crystal & symmetry & system & functional & result \\
\hline
YAc$_3$Te$_6$ & R$\bar{3}$c, #167 & compare: mixture & DFT-PBEsol & volume in PBEsol 34.40 Å³ per atom; formation energy in PBEsol -1.523 eV per atom \\
Nb5Al3B & P63/mcm & compare: mixture & DFT-PBEsol & volume in PBEsol 15.58 Å³ per atom; formation energy in PBEsol -0.408 eV per atom \\
AcAuN & C2/m, #12 & compare: mixture & DFT-PBEsol & volume in PBEsol 21.52 Å³ per atom; formation energy in PBEsol -0.752 eV per atom \\
ZrOsP & P$\bar{6}$2m, #189 & compare: mixture & DFT-PBEsol & volume in PBEsol 15.07 Å³ per atom; formation energy in PBEsol -1.013 eV per atom \\
NaAlSnO4 & P-6 & compare: mixture & DFT-PBEsol & volume in PBEsol 10.62 Å³ per atom; formation energy in PBEsol -2.189 eV per atom \\
UOI & P4/nmm, #129 & compare: mixture & DFT-PBEsol & volume in PBEsol 23.38 Å³ per atom; formation energy in PBEsol -1.899 eV per atom; largest moment on an atom in PBEsol 1.92 μB \\
LiLuO$_2$ & P2$_1$/c, #14 & compare: structure & DFT-PBEsol & volume in PBEsol 10.26 Å³ per atom; formation energy in PBEsol -2.950 eV per atom \\
PaNi$_2$B$_2$C & I4/mmm, #139 & compare: mixture & DFT-PBEsol & volume in PBEsol 10.64 Å³ per atom; formation energy in PBEsol -0.538 eV per atom \\